Calculated properties

According to r2SCAN+rVV10, the Al2Te5(20-1) surface (space group C2/m, #12) (outermost layer Te, subsurface Te and Al, from the bulk band edges) has a valence band maximum below the vacuum level of 5.0 eV. At the r2SCAN level, the L12 Sc3In(100) surface (outermost layer 2 Sc, subsurface ScIn) shows a vacuum work function of 3.6 eV. At the HSE06 level, the (001) surface of YSe2 (space group P21/c) (ending in YSe2 over YSe2, from the bulk band edges) shows an EA of 4.3 eV. According to HSE06, Ga2ZrF6 (space group C2/m, #12) has a calculated E_g (1L) of 5.13 eV. According to r2SCAN+rVV10 with HSE06 band edges, Al vacancy in AgMg2AlTe4 (space group I-42m) (in the growth that favours it most) has a ΔE_f(q = +3) with the Fermi energy at the VBM of 1.84 eV, a ΔE_f(q = +2) with the Fermi energy at the VBM of 1.84 eV, a ΔE_f(q = 0) with the Fermi energy at the VBM of 2.32 eV, a ΔE_f(q = -1) with the Fermi energy at the VBM of 3.38 eV, a ΔE_f(q = -2) with the Fermi energy at the VBM of 4.62 eV and a ΔE_f(q = -3) with the Fermi energy at the VBM of 6.56 eV. At the r2SCAN on a learned potential's paths level, La migration by the vacancy mechanism in cubic La2O3 (space group Ia-3) (charge: 3, path: the easiest) shows a migration energy ΔE_m of 2.07 eV. According to HSE06, the Sc-La pair (Sc_Hf–La_Hf) in HZO (HfZrO4) (space group Pc, #7) (an ordered alloy) (remark: the host may rearrange around La_Hf–Sc_Hf(0)) has a metastable (0/−) charge transition level above the VBM of 1.54 eV and a metastable (0/−) charge transition level below the CBM of 4.05 eV. At the r2SCAN level, the HoFe4Al8(110) surface (space group I4/mmm, #139) (outermost layer 2 Al, subsurface 2 Al and 2 Fe and, on the other side, outermost layer HoFe2, subsurface 2 Al) shows a mean E_surf of 2.06 J/m² and a mean tensile surface stress τ (in-plane average) of 0.7 N/m. According to r2SCAN, the C15 Laves phase CeIr2(111) surface (outermost layer half a plane of Ir, subsurface Ce) has a directionally averaged tensile surface stress of 2.4 N/m. At the r2SCAN level, the Sr3MgRh3(010) surface (space group Cmcm, #63) (outermost layer 2 Sr, subsurface Rh) shows an outward displacement of the outermost Sr atoms relative to the slab centre of -0.23 Å. At the r2SCAN level, the Ti2Sn(10-10) surface (space group P63/mmc, #194) (outermost layer TiSn, subsurface 2 Ti) shows a vacuum work function of 4.2 eV. At the r2SCAN+rVV10 with HSE06 band edges level, Sn on the In site in InAl4Sb5 (space group Imm2, #44) (in the growth that favours it most) shows a ΔE_f(q = +1) with the Fermi energy at the VBM of -0.29 eV, a ΔE_f(q = 0) with the Fermi energy at the VBM of 0.84 eV and a ΔE_f(q = -1) with the Fermi energy at the VBM of 2.23 eV. According to r2SCAN, the Mg_Y + Y_Mg antisite pair in Y2MgGe2 (space group P4/mbm, #127) (charge: 0) has a swap energy ΔE_swap for two nearby atoms of 2.03 eV. At the r2SCAN level, Ga migration by the vacancy mechanism in GaN (wurtzite, charge -3) (remark: not checked against measurements) shows a migration barrier for a nearest-neighbor hop of 3.18 Å of 2.19 eV. At the r2SCAN level, Ti2TlC MAX phase shows a ΔE_f of -0.7 eV atom⁻¹. At the r2SCAN with HSE06 band edges level, N on the O site in carlfriesite (CaTe3O8) (site 8f at 0.1 0.09 0.41) shows a PL band width W(300 K) for electron capture by the 0 state of 0.68 eV.